Within r2SCAN on HSE06 geometries, a chromium–zinc defect pair (Crᵢ–Zn_Si) in diamond cubic Si (charge +1, spin 3/2, about C3v symmetry, nucleus: Si with 4 Si at 2.34 to 2.35 Å, 4.9 Å from the atom with the most spin, mean of 3 alike) (remark: may be spin-contaminated; the isotropic part lacks core polarization) is found to have a ²⁹Si isotropic hf coupling (Axx + Ayy + Azz)/3 of -7.56 MHz and an axial component b of the ²⁹Si hyperfine tensor (A∥ = a + 2b) of -0.29 MHz. Vanadium incorporated on the silicon sublattice complexed with silicon on the carbon site in 4H-SiC (4H polytype, charge +2, spin 1/2, on the hexagonal site of C and the hexagonal site of Si, about Cs symmetry, nucleus: Si with 4 C at 1.82 to 1.95 Å and 1 V at 2.42 Å, 2.42 Å from the atom with the most spin, mean of 2 alike) was studied in PBEsol on HSE06 geometries (remark: the isotropic part lacks core polarization), where its ²⁹Si isotropic hf coupling (Axx + Ayy + Azz)/3 equals 2.35 MHz and its axial component b of the ²⁹Si hyperfine tensor (A∥ = a + 2b) equals -1.48 MHz. Al on Si's site next to B on Si's site in Si2N2O (space group Cmc21) (charge +1, spin 3/2, about C1 symmetry, nucleus: Si with 1 O at 1.60 Å and 3 N at 1.70 to 1.77 Å, 3.45 Å from the atom with the most spin) was studied in PBEsol on HSE06 geometries (remark: the isotropic part lacks core polarization), where its ²⁹Si isotropic hf coupling (Axx + Ayy + Azz)/3 equals 5.75 MHz and its axial component b of the ²⁹Si hyperfine tensor (A∥ = a + 2b) equals 0.12 MHz. A sodium–aluminum defect pair (Naᵢ–Al_Si) in α-quartz SiO₂ (charge -1, spin 1/2, about C1 symmetry, nucleus: Si with 4 O at 1.65 to 1.78 Å, with the most spin) was studied in hybrid DFT (HSE06) (remark: this charge is never the stable one; the isotropic part lacks core polarization), where its ²⁹Si isotropic hf coupling (Axx + Ayy + Azz)/3 equals -1055 MHz and its axial component b of the ²⁹Si hyperfine tensor (A∥ = a + 2b) equals -42.1 MHz. Niobium incorporated on the silicon sublattice in β-Si₃N₄ (space group P6₃/m, No. 176) (charge -1, spin 1, about Cs symmetry, nucleus: Si with 4 N at 1.67 to 1.78 Å, 2.84 Å from the atom with the most spin) was studied in PBEsol on HSE06 geometries (remark: the isotropic part lacks core polarization), where its ²⁹Si isotropic hf coupling (Axx + Ayy + Azz)/3 equals -19.6 MHz and its axial component b of the ²⁹Si hyperfine tensor (A∥ = a + 2b) equals -0.41 MHz. Within hybrid DFT (HSE06), Si on Hf's site next to Si on Hf's site in HfSiO4 (space group I41/amd) (charge -1, spin 1/2, about C1 symmetry, nucleus: Si with 4 O at 1.67 to 2.07 Å, part of the defect and with the most spin) (remark: this charge is never the stable one; the isotropic part lacks core polarization) is found to have a ²⁹Si isotropic hf coupling (Axx + Ayy + Azz)/3 of -1646 MHz and an axial component b of the ²⁹Si hyperfine tensor (A∥ = a + 2b) of -56.3 MHz. Within PBEsol on HSE06 geometries, interstitial F next to interstitial O in zinc-blende SiGe (space group F-43m) (an ordered alloy, charge 0, spin 1/2, about Cs symmetry, nucleus: Si with 4 Ge at 2.38 to 2.40 Å, 2.38 Å from the atom with the most spin) (remark: this charge is never the stable one; sensitive to the k-mesh; the isotropic part lacks core polarization) is found to have a ²⁹Si isotropic hf coupling (Axx + Ayy + Azz)/3 of -15.4 MHz and an axial component b of the ²⁹Si hyperfine tensor (A∥ = a + 2b) of -3.12 MHz. Within hybrid DFT (HSE06), an oxygen divacancy (V_O–V_O) in ZrSiO₄ (space group I4₁/amd, No. 141) (charge -1, spin 1/2, about C2 symmetry, nucleus: Si with 3 O at 1.68 to 1.69 Å, 3.32 Å from the atom with the most spin, mean of 2 alike) (remark: this charge is never the stable one; the isotropic part lacks core polarization) is found to have a ²⁹Si isotropic hf coupling (Axx + Ayy + Azz)/3 of 44.4 MHz and an axial component b of the ²⁹Si hyperfine tensor (A∥ = a + 2b) of 1.54 MHz.